Computed values

r²SCAN ΔSCF on HSE06 geometries predicts that a Si atom (bonded to 1 F at 1.58 Å and 3 O at 1.60 to 1.62 Å; bonded to the added F; 3.8 Å into the amorphous SiO2 from the interface) at an O dangling bond (backed by one Si) with F in place of the O (charge 0; 5.4 Å into the amorphous SiO2 from the interface) in a stack of Si(001)–SiO2 interface model 3 (remark: atoms' shifts narrowly missed their lab check; one small model of the interface; the frozen core made Si's shifts 12% too large in test molecules) has a XPS binding-energy shift of Si 2p from the same atom's defect-free value of 0.66 eV.

PBEsol ΔSCF on HSE06 geometries gives a Si atom (bonded to 4 C at 1.88 to 1.91 Å; 4.7 Å from the defect's centre; 6.4 Å into the 4H-SiC from the interface at the C face (000-1) of 4H-SiC) at interstitial H (charge +1; 4.5 Å into the 4H-SiC from the interface at the Si face (0001) of 4H-SiC) in a stack of 4H-SiC with a nitrided SiO2 dielectric on its polar faces (remark: atoms' shifts narrowly missed their lab check; one small model of the interface; the frozen core made Si's shifts 12% too large in test molecules) a XPS binding-energy shift of Si 2p from the same atom's defect-free value of 0.28 eV, a Si 2p core-level shift in the initial-state approximation, with respect to the same atom in the absence of the defect of 0.29 eV and a ΔE_B^final(Si 2p), screening term only, vs. the same atom without the defect of -0.01 eV.

r²SCAN ΔSCF predicts that the tin–copper complex (Sn_{Si}–Cu_{i}) in Si (charge +1, atom: Si with 3 Si at 2.34 to 2.37 Å, 1 Cu at 2.47 Å and 1 Sn at 2.59 Å, 2.5 Å from the defect) (remark: such values missed their lab check; one k-point can split like atoms by about 0.3 eV; the frozen core may make Si's shifts 10 to 20% too large) has a Si 2p core-level shift (CLS) referenced to the ideal bulk crystal of 0.36 eV, an initial-state term of ΔE_B(Si 2p) (defective minus perfect crystal) of 0.44 eV and a core-hole screening component of the silicon 2p XPS chemical shift vs. the defect-free crystal of -0.08 eV.